DFT results

HISS predicts that the (110) face of Ag-Cu compound Ag9Cu (space group P4/m) (9.0-Å-thick slab) has a density of electronic states g(E) within roughly 0.2 eV on either side of the Fermi level of 0.272 states/eV per atom.
HSE06 gives the (100) surface of Ta3WMo2 (space group Cmmm) (9.2 Å film) (remark: doubtful) a density of electronic states g(E) within roughly 0.2 eV on either side of the Fermi level of 0.660 states/eV per atom.
r²SCAN+D3(BJ) predicts that ZrNi2Te3 (space group P21/m) has a density of electronic states g(E) within roughly 0.4 eV on either side of the Fermi level of 0.770 states/eV per atom.
r2SCAN predicts that Sr substituting for Cs (Sr_Cs) in cesium zinc phosphide (CsZn4P3) (space group P4/mmm) (1-in-4 replacement) (remark: doubtful) has a substitution energy E_sub of -0.01 eV.
PET-OMat-S (machine-learned potential) gives the Mo-Ru-Al compound MoRuAl (space group I4mm) (remark: without LO-TO splitting) an ω_max(Γ) of 350 1/cm.
PBEsol predicts that neutral antisite Mo on the Nb sublattice (Mo_Nb) (site 4 of 5) in Ta-Nb-Mo compound TaNb14Mo (space group P4/mmm) (32 atoms per supercell) has a density of electronic states g(E) within roughly 0.4 eV on either side of the Fermi level of 1.286 states/eV per atom.
HSE06 predicts that the (110) face of Sc-Fe-Ga compound Sc4FeGa3 (space group P4/mmm) (4.5-Å-thick slab) (remark: doubtful: it includes the strain energy of another functional's geometry) has an E_surf of 1.47 J m-2.
r²SCAN+D3(BJ)-ATM predicts that the Pd-Cu compound PdCu4 (space group C2/m) has a density of electronic states g(E) within roughly 0.4 eV on either side of the Fermi level of 0.304 states/eV per atom.
r2SCAN predicts that KGeO6I (space group P312) has an average electron effective mass of 0.63 m0.
HSE06 predicts that CdCN2 (space group C2/m) has a unit-cell parameter a of 6.196 Å, a lattice parameter b of 3.578 Å, a lattice constant c of 5.266 Å, a mass density of 4.715 g/cm³, a mean nearest-neighbour (NN) spacing of 1.516 Å and an average distance from Cd to its 6 nearest neighbors of 2.387 Å.
HSE06 gives Ge substituting for C (Ge_C) in rubidium copper carbide (RbCuC2) (space group P4_2/mmc) (1-in-16 replacement) a calculated maximum gap around the Fermi energy of 2.093 eV and a calculated HOMO-LUMO gap of 2.093 eV.
PBEsol gives the Ca-Au-In compound CaAu2In2 (space group I4/mmm) a lowest optical-branch frequency at the BZ center (negative for an imaginary mode) of 43.31 1/cm.
SevenNet-0 (machine-learned potential) gives tin gallium fluoride (SnGaF5) (space group C2/c) an E_f of -2.44 eV/atom.
HSE06 predicts that the (010) face of Zr-Co-Ga compound ZrCoGa2 (space group Cmcm) (9.4-Å-thick slab) has a work function Φ of 3.48 eV.
PBEsol predicts that the Fe-Pt-Ni compound Fe4Pt5Ni4 (space group I4/m) has a density of electronic states g(E) within roughly 0.4 eV on either side of the Fermi level of 0.994 states/eV per atom, a spin polarisation of the electronic states near the Fermi level of -40.92 %, a shear modulus (VRH average) of 84.35 GPa, a VRH-averaged elastic modulus E of 225.0 GPa, an elastic modulus C11 of 302.5 GPa and an elastic modulus C12 of 188.3 GPa.
LDA gives the (010) face of Au-In-Bi compound Au3In2Bi (space group Cmcm) (7.7-Å-thick slab) a work function Φ of 4.29 eV.